Computed values

With PBEsol, we obtain for the band of the antisymmetric Si-O stretch of O bonded to two Si (one mode per cell) at the reacting site before the step O-SiMe3* + BCl3 → O-BCl2* + SiMe3Cl (earlier: SiMe3(NMe2) binds at O-H and loses NMe2 as HNMe2) on alpha-cristobalite SiO₂ (101) surface carrying 4.9 × 10¹⁴ single silanols/cm² (1.6 nm² cell) (remark: such values missed their lab check in r2SCAN+rVV10) a harmonic frequency of 1056 1/cm.